DFT-PBEsol run on Sn₃SiS₈, 2D slab finished: lattice parameter a = 6.150 Å, cell parameter along the b axis = 7.114 Å, separation of the outermost nuclei along the surface normal = 2.981 Å
DFT-PBEsol run on Sc₃Y₂N₅ (space group #139) finished: lattice parameter a = 3.292 Å, lattice constant c = 23.08 Å, density = 5.081 g cm⁻³, mean nearest-neighbour (NN) spacing = 2.234 Å, average bond length from Y to its 6 closest atoms = 2.365 Å